First-principles data

LiNiRuO4 [Imma, no. 74]; r2SCAN+U; density: 5.15 g/cm³; energy above competing phases: 10 meV/atom; states at Fermi level: 0.08 per eV per atom